First-principles data

| crystal | space group | system | method | calculated widest DOS gap near the Fermi level EF [eV] | calculated energy gap between occupied and unoccupied states [eV] |
|---|---|---|---|---|---|
| ClCu₃S₃Te | Cm | +0.5% biaxial strain in the (11-20) plane | PBEsol0 | 2.385 | 2.385 |